crystal  case  theory  min. bond length (Ir-Cl) [angstrom]  longest Ir–Cl bond length [angstrom]  Ir–O distance to the aqua ligand [angstrom]
IrCl5(H2O)²⁻ (aq)  octahedral, S = 0  B3LYP-D4/C-PCM with no outer waters  2.363  2.409  2.147